## monoclinic HfO2 (space group P21/c), Tc on Hf's site, net spin 1 μB at charge -2 and 0 μB at charge -3
DD-r2SCAN results
remark: one charge is never the lowest (negative U)
configuration coordinate displacement ΔQ for the -2/-3 transition: 6.95 amu^½ Å
largest atomic displacement between the -2 and -3 charge states: 0.81 Å